Formula; Symmetry; System; Method; Remark; Fermi contact term for ³⁵Cl [MHz]; Axial part b of the chlorine-35 hyperfine interaction (where A∥ = a + 2b) [MHz]
cubic Y2O3; Ia-3; Cl on O's site, charge 0, spin 1/2, about C1 symmetry, nucleus: Cl with 4 Y at 2.53 to 2.75 Å and 1 O at 2.89 Å, part of the defect, 2.64 Å from the atom with the most spin; DD-PBE0 on HSE06 geometries; the isotropic part lacks core polarization; 10.8; 0.58